Computed values

crystal	symmetry	case	functional	remark	CBM depth below vacuum [eV]
Ga4AlN2P3	-	(11-20) film, about 7 Å thick (on the ordered crystal's own axes), with Sb for the outermost P	HSE06	-	3.60
monoclinic ordered CuIn0.5Ga0.5SeTe	C2	(100) face, 11.8 Å thin film	HSE06	-	3.53
rhombohedral ordered In0.5Al0.5P0.5Sb0.5	R3m	(11-20) face, 6.3 Å thin film	r2SCAN+rVV10	-	4.67
rhombohedral yttrium bismuth oxide (YBiO3)	R-3	(0001) face, 19.7 Å thin film	MS1	-	3.30
monoclinic gallium aluminum telluride (GaAlTe3)	Cc	(010) face, 12.6 Å thin film	HLE17	-	5.20
trigonal ordered Mg0.25Cd0.75S0.25Te0.75	P3m1	(11-20) face, 11.1 Å thin film	optB86b-vdW	-	3.96
SbSeCl	-	I-on-Cl substitution in a sheet, 1 in every 12 substituted	MS1	doubtful	4.41
monoclinic BaCoTe2O8	C2/m	(100) face, 8.4 Å thin film	r2SCAN	-	5.01